DFT results

According to r2SCAN-D4//ωB97X-D3(BJ), the gas-phase ion-pair formation e⁻ + Cu(nacnac)(NH3) → Cu(NH3)⁺ + nacnac⁻ + e⁻ (nacnac: N,N'-dimethyl-2,4-pentanediiminato) (remark: not checked against measurements) has a thermochemical threshold energy at 0 K of 8.17 eV.

According to B2GP-PLYP-D3(BJ)//ωB97X-D3(BJ), the gas-phase dissociative ionization e⁻ + SiMe3(acac) → SiMe2(acac) + CH3⁺ + 2 e⁻ (acac: acetylacetonato) (remark: not checked against measurements) has a thermochemical threshold energy at 0 K of 11.60 eV.

According to ωB97M-V//ωB97X-D3(BJ), the gas-phase dissociative electron attachment e⁻ + nBuNH2 → NH2CH2CH2 + C2H5⁻ (parent molecule: butylamine) (remark: not checked against measurements) has a thermochemical threshold energy at 0 K of 3.97 eV.

According to B2GP-PLYP-D3(BJ)//ωB97X-D3(BJ), H⁻ production by DEA to gas-phase SnH2I2 with SnHI2 as the neutral fragment (remark: not checked against measurements) has a thermochemical threshold energy at 0 K of 2.28 eV.

At the B2GP-PLYP-D3(BJ)//ωB97X-D3(BJ) level, the gas-phase dissociative electron attachment e⁻ + MoI2 → MoI⁻ + I (remark: not checked against measurements) shows a thermochemical threshold energy at 0 K of 1.34 eV.

At the PBE0-D3(BJ)//ωB97X-D3(BJ) level, the gas-phase dissociative electron attachment e⁻ + Te(iPr)Cl → TeCl + iPr⁻ (remark: not checked against measurements) shows a thermochemical threshold energy at 0 K of 2.46 eV.

According to B2GP-PLYP-D3(BJ)//ωB97X-D3(BJ), electron-impact cracking of CH3CHF gas to CH3CF⁺ + H + 2e⁻ (parent molecule: 1-fluoroethyl radical) (remark: not checked against measurements) has a thermochemical threshold energy at 0 K of 12.63 eV.

At the r2SCAN-D4//ωB97X-D3(BJ) level, the gas-phase ion-pair formation e⁻ + SnCl2I → SnClI⁺ + Cl⁻ + e⁻ (remark: not checked against measurements) shows a thermochemical threshold energy at 0 K of 7.71 eV.

At the PBE0-D3(BJ)//ωB97X-D3(BJ) level, the gas-phase ion-pair formation e⁻ + TaCl4(OMe) → TaCl3(OMe)⁺ + Cl⁻ + e⁻ (remark: not checked against measurements) shows a thermochemical threshold energy at 0 K of 6.78 eV.

According to ωB97M-V//ωB97X-D3(BJ), cleavage of the MgH–vinyl bond upon electron attachment to the isolated molecule to give MgH and the C2H3⁻ anion (remark: not checked against measurements) has a thermochemical threshold energy at 0 K of 2.44 eV.

At the B2GP-PLYP-D3(BJ)//ωB97X-D3(BJ) level, the gas-phase dissociative ionization e⁻ + Al(iPr)Cl2 → Al(iPr)Cl + Cl⁺ + 2 e⁻ (remark: not checked against measurements) shows a thermochemical threshold energy at 0 K of 17.89 eV.

At the ωB97M-V//ωB97X-D3(BJ) level, the dissociative attachment process e + NbOBr2 → Br + NbOBr⁻ in the gas phase (remark: not checked against measurements) shows a thermochemical threshold energy at 0 K of 2.37 eV.